With SCAN+rVV10, we obtain for GeSi5Sn6 (space group Cm) (remark: doubtful: it includes the strain energy of another functional's geometry) an E_mix (ref. SnGe and SnSi, both Imm2) of 7.387 meV/atom.